Simulation summary

According to r²SCAN+rVV10, a copper-for-iridium substitution (next to 2 In and 10 Ir) in InIr8 (space group #139) (1 in 24) has a density of states within about 0.4 eV of the Fermi level of 1.062 states/eV per atom.

At the DFT (LDA) level, the (10-10) surface of Y2RuIn3 (space group P63/mmc) (5.0 Å film) shows a density of states within about 0.2 eV of the Fermi level of 0.812 states/eV per atom.

According to DFT (r2SCAN), a calcium-for-gallium substitution (4-fold site) in monoclinic Ga2O3 (1 in 12) has a substitution energy of 1.25 eV.

At the BLYP level, the (0 0 1) surface plane of CrNi2 (space group #139) (5.3 Å film) shows a density of states within about 0.2 eV of the Fermi level of 1.370 states/eV per atom.

According to DFT (PBEsol), SbZr (space group #63) has a volume of 22.9 Å³/atom.

According to PET-MAD-S 1.6 (machine-learned potential), neutral hafnium on the zirconium site (next to 6 Bi, 2 Hf and 2 Zr) in Bi4HfZr3 (space group #59) (32-atom cell, from the pure elements) has a defect formation energy of 0.39 eV.

According to DFT (r2SCAN), Pb6S3SeTe2 (space group #5) has a volume of 29.9 Å³/atom.

According to DFT (PBEsol), a gold-for-platinum substitution (next to 8 Al, 2 Cu and 1 Pt) in Al6CuNiPt2 (space group #8) (1 in 6) has a substitution energy of 1.62 eV.

At the DFT (r2SCAN) level, a neutral O vacancy (site 4 of 4) in Hf2TaNbO8 (space group Cmm2) (24-atom cell) shows a mean outward shift of the defect site's first shell of neighbours of -0.342 Å and a largest shift of a host atom of 0.610 Å.

According to hybrid DFT (HSE06), Nb2Co3Zn2 (space group R-3m) has a calculated band gap of 0.00 eV.

At the DFT (r2SCAN) level, Hg2S7SeZn6 (space group #1) (middle pair) shows a calculated widest gap near the Fermi level of 1.450 eV and a calculated gap between filled and empty levels of 1.450 eV.

According to MACE-MPA-0 (machine-learned potential), AsGaIn2P2 (space group #119) has an energy of formation of -0.27 eV/atom.

According to WC, the (1 1 0) surface plane of Pb2SeTe (space group #10) (7.7 Å film) has an ionization energy of 4.72 eV.

At the hybrid DFT (HSE06) level, a silver-for-copper substitution in CuHf4Rh (space group #123) (1 in 4) shows a substitution energy of 0.17 eV.

According to WC, the (1 1 0) surface plane of CuLaRuY (space group #216) (9.8 Å film) has a work function of 2.32 eV.

At the DFT (r2SCAN) level, the (1 1 0) surface plane of Hf3Pd5 (space group #123) (4.8 Å film) shows a work function of 4.13 eV.